compound	space group	case	theory	remark	change in work of separation per Pt solute atom vs. the undoped crystal, without surface relaxation [eV]	rigid-block cohesive strength estimated at the separation of maximum traction in r2SCAN [GPa]	relative change in peak traction compared with the pure crystal, estimated at the r2SCAN peak opening [%]
Ir (iridium)	No. 225	cleavage along a (111) plane doped with Pt at Ir sites, platinum sheet concentration 3.91/nm², equivalent to 1 in every 4 primitive planar cells, neutral supercell, split at an interlayer distance of 2.22 Å	PBEsol on rescaled r2SCAN geometries	not checked against measurements	-0.52	41.9	-6.2